Computed values

formula, symmetry, case, method, remark, result
monoclinic HfO2, P21/c, Ba on Hf's site next to Sn on Hf's site, HSE, -, metastable (-2/-3) charge transition level above the VBM 5.27 eV; metastable (-2/-3) charge transition level below the CBM 0.42 eV
m-ZrO2, -, (F_i–H_i) defect complex, HSE, F_i–H_i can rearrange into a lower defect, metastable (0/-1) charge transition level above the VBM 5.09 eV; metastable (0/-1) charge transition level below the CBM 0.12 eV; metastable (-1/-2) charge transition level above the VBM 3.63 eV; metastable (-1/-2) charge transition level below the CBM 1.58 eV
theta-Al2O3, -, F_O center, PBE0, -, metastable (+1/0) charge transition level above the VBM 6.73 eV; metastable (0/-1) charge transition level above the VBM 6.23 eV